CoCuSb<sub>2</sub> (P-3m1, No. 164) was studied in r2SCAN, where its bulk resistivity times mean free path along the axis where the product is largest equals 15.7 ×10⁻¹⁶ Ω m² and its transport spin polarization equals 13 %.

ScZrRh<sub>6</sub> (P6<sub>3</sub>/mmc, No. 194) was studied in r2SCAN, where its average Bader volume of Sc equals 9.3 Å3, its average Bader volume of Zr equals 11.8 Å3 and its average Bader volume of Rh equals 16.5 Å3.

LiBaAlAs2 (C2/m) was studied in r2SCAN, where its d<sub>NN</sub>(Al–As) equals 2.45 Å, its d<sub>NN</sub>(Li–As) equals 2.51 Å and its d<sub>NN</sub>(Ba–As) equals 3.24 Å.

Within r2SCAN+U, Ni<sub>3</sub>Mn<sub>2</sub>W(PO<sub>4</sub>)<sub>6</sub> (P1, No. 1) is found to have a DOS effective mass m<sub>d</sub>* of the conduction band of 3.3 m_e, an effective conduction band density of states (300 K) of 1.5e+20 cm^-3, a separation between the lowest conduction band and the next one of the same spin of 0.24 eV, a spin splitting between the conduction band edges of 2.18 eV, an effective mass (holes) of 4.3 m_e and a hole density-of-states effective mass of 3.8 m_e.

C<sub>10</sub>H<sub>18</sub>MnN<sub>2</sub>O<sub>8</sub> (P2<sub>1</sub>/c, No. 14) was studied in r2SCAN+rVV10, where its formation energy relative to the convex hull equals 182 meV atom⁻¹, its cohesive energy per atom equals 4.53 eV atom⁻¹ and its mass per unit volume equals 1.60 g/cc.

CsH<sub>3</sub>As<sub>4</sub>O<sub>12</sub> (P1, No. 1) was studied in r2SCAN shifted to the HSE06 gap, where its photon energy hν at the 1 per micron onset of direct absorption equals 5.43 eV, its calculated energy difference ΔE (absorption onset minus band gap) equals 0.32 eV, its photon energy hν at the 10 per micron onset of direct absorption equals 6.30 eV, its α at 589 nm (direct transitions only) equals 0.00 per μm and its ideal solar conversion efficiency of a 0.5 micron thick PV cell without phonon-assisted absorption equals 0.0 %.

Sc4Co3Ni (P4/mmm) was studied in r2SCAN, where its imaginary part of the interband dielectric function at 3 eV equals 16 and its imaginary part of the interband dielectric function at 5 eV equals 9.2.

Within r2SCAN, La<sub>7</sub>Sb (Fm-3m, No. 225) is found to have an absorption cross section per particle volume (C<sub>abs</sub>/V) for a small sphere immersed in water, 400 to 700 nm of 18 μm²/μm³ and an absorption cross section per particle volume (C<sub>abs</sub>/V) for a small sphere immersed in water, 700 to 1350 nm of 2.8 μm²/μm³.

K<sub>2</sub>NaCdCl<sub>5</sub> (Cmc2<sub>1</sub>, No. 36) was studied in r2SCAN+rVV10, where its average Bader volume of K equals 21.0 Å3, its average Bader volume of Na equals 9.5 Å3, its average Bader volume of Cd equals 16.4 Å3 and its average Bader volume of Cl equals 33.8 Å3.

Within r2SCAN+rVV10 shifted to the HSE06 gap, Tl4Nb2O7 (P-3m1) is found to have a n<sub>∞</sub> of 2.18, an electronic part of the relative permittivity (ε<sub>el</sub>) of 4.76, a n(589 nm) of 2.27, a long-wavelength Δn of 0.094, a Δn at 589 nm of 0.114 and a ν<sub>d</sub> of 18.

SrS3 (P-421m) was studied in r2SCAN, where its EFG V<sub>zz</sub> (Sr) equals -1.57 ×10²¹ V/m², its η of the EFG at Sr equals 0.00, its Sr quadrupolar coupling constant C<sub>Q</sub> (absolute value) equals 11.6 MHz and its position of the highest-frequency peak in the strontium NQR spectrum equals 1.93 MHz.

Within r2SCAN, TiSb<sub>2</sub> (C2/m, No. 12) is found to have a real part of the dielectric function at 633 nm of 9.8 and an imaginary dielectric function ε<sub>2</sub>(633 nm) of 21.